Simulation summary

1. C8H9BrOS in P-1: r2SCAN+rVV10 shifted to the HSE06 gap E_onset (direct absorption, α = 1/μm) 4.50 eV, calculated optical absorption onset relative to E_g 0.22 eV, E_onset (direct absorption, α = 10/μm) 5.76 eV, α_dir(589 nm) 0.00 per μm, ideal solar cell efficiency for a 0.5 μm thick absorber with direct absorption only 0.0 %
2. C24H36F3NO2 in P1, #1: r2SCAN+rVV10 closest H–O contact distance 0.97 Å, closest C–H contact distance 1.08 Å, closest C–F contact distance 1.35 Å, d_NN(C–C) 1.39 Å, closest C–O contact distance 1.42 Å, closest C–N contact distance 1.44 Å